Calculated properties

HSE06 predicts that N₂O (Pnma, #62) has a calculated bandgap energy of 7.55 eV.

r2SCAN gives Ta₂Pd₃Se₈ (Pbam, #55) a density ρ of 7.12 g/cm³, a decomposition energy ΔEd (compound minus competing phases) of -47 meV atom⁻¹ and a cohesive energy of 4.44 eV atom⁻¹.

r2SCAN gives the (101) face of Cu₂ZnSiTe₄ (I4̄, #82) a specific surface energy of 0.39 J/m².

r2SCAN predicts that Y2In2Te (R-3m) has a density ρ of 5.79 g/cm³, a decomposition energy ΔEd (compound minus competing phases) of 323 meV atom⁻¹, a cohesive energy of 3.74 eV atom⁻¹ and a Fermi-level density of states of 0.64 per eV per atom.

r2SCAN predicts that GaTaO₄ (Pnc2, #30) has an aa component of the lattice thermal conductivity tensor at 300 K (BTE with r2SCAN force constants) of 7.45 W m-1 K-1, a lattice thermal conductivity along the b axis at 300 K (BTE, r2SCAN) of 7.59 W m-1 K-1, a c-axis κ_lat at 300 K from first-principles Boltzmann transport (r²SCAN) of 5.05 W m-1 K-1, an average lattice thermal conductivity κL at 300 K without isotope scattering (Boltzmann transport equation, r2SCAN) of 6.72 W m-1 K-1, a fractional four-phonon contribution to the inverse lifetime of heat-carrying phonons at 300 K from Boltzmann transport theory at the r2SCAN level of 4.5 % and a r2SCAN-BTE phonon thermal conductivity at 300 K, maximised over all directions of 7.59 W m-1 K-1.

r2SCAN, from the Fermi surface gives Sc₅SbTe₄ (I4/m, #87) a ⟨ωp⟩ of 4.26 eV.

r2SCAN+rVV10 gives SmBi₃S₆ (P2₁/m, #11) (remark: 4f levels left out) a calculated bandgap energy of 1.49 eV.

HSE06 predicts that Ca₂GeO₄ (Pnma, #62) has a calculated bandgap energy of 5.46 eV.

r2SCAN predicts that Sr2CuZn2P3 (P63/mmc) has a ΔEf of -0.89 eV atom⁻¹.

r2SCAN predicts that the (101) face of Pd₂Al (Pnma, #62) has a workfunction of 4.62 eV.

an independent-particle absorption spectrum (r2SCAN, shifted to HSE06's gap) predicts that Sc₂S₃ (Fddd, #70) has a calculated optical absorption edge minus bandgap of 0.81 eV, a refractive-index anisotropy at 589 nm of 0.007 and a real part of the complex refractive index at 589 nm of 2.87.

r2SCAN+U gives MgFeBr4 (P-1) an atomic volume of 27.5 Å³ per atom.